rhombohedral Hf2Zr2CN3 [R-3m, no. 166] by PET-MAD-S 1.6 (machine-learned potential) => elastic constant C44 174.3 GPa, Poisson's ratio (Voigt–Reuss–Hill average) 0.222, aggregate compressional wave velocity VP 6.347 km s⁻¹, speed of sound (shear waves, polycrystal) 3.792 km s⁻¹, Debye temperature from elastic constants 543.9 K
hexagonal MnCoP [P-62m, no. 189] by MACE-MPA-0 (machine-learned potential) => elastic constant C44 113.2 GPa
Ta2NbCN2 [P3m1] by SevenNet-l3i5 (machine-learned potential) => elastic constant C44 135.1 GPa, Poisson's ratio (Voigt–Reuss–Hill average) 0.289, aggregate compressional wave velocity VP 6.633 km s⁻¹, speed of sound (shear waves, polycrystal) 3.610 km s⁻¹, Debye temperature from elastic constants 535.9 K
tetragonal CuFe2Co2Ni7 [P-4m2, no. 115] by MACE-MPA-0 (machine-learned potential) => elastic constant C44 131.5 GPa, Poisson's ratio (Voigt–Reuss–Hill average) 0.287, aggregate compressional wave velocity VP 6.085 km s⁻¹, speed of sound (shear waves, polycrystal) 3.327 km s⁻¹, Debye temperature from elastic constants 493.7 K
MnFeCo3Ni3 [R-3m] by MACE-MPA-0 (machine-learned potential) => elastic constant C44 80.70 GPa
trigonal Ga2AlP2As [P3m1, no. 156] by GFN1-xTB (tight binding) => elastic constant C44 27.42 GPa
tetragonal ordered Hf0.5Zr0.5N [P4/mmm, no. 123], lattice fixed to that of HfTiN2 by PET-OMat-S (machine-learned potential) => elastic constant C44 105.9 GPa, Poisson's ratio (Voigt–Reuss–Hill average) 0.310, aggregate compressional wave velocity VP 7.275 km s⁻¹, speed of sound (shear waves, polycrystal) 3.818 km s⁻¹, Debye temperature from elastic constants 575.5 K
trigonal Ta2NbMoCo8 [P3m1, no. 156] by PET-OMat-S (machine-learned potential) => elastic constant C44 79.83 GPa
tetragonal CuSiP2 [I-42d, no. 122] by PET-OMat-S (machine-learned potential) => elastic constant C44 23.04 GPa
hexagonal K2LiAs [P6_3/mmc, no. 194] by PET-MAD-S 1.6 (machine-learned potential) => elastic constant C44 13.91 GPa
tetragonal AuNi2 [I4/mmm, no. 139] by EAM (force field) => elastic constant C44 83.41 GPa, Poisson's ratio (Voigt–Reuss–Hill average) 0.399
trigonal Au2CuIn3Sn6 [P3m1, no. 156] by PET-OMat-S (machine-learned potential) => elastic constant C44 14.28 GPa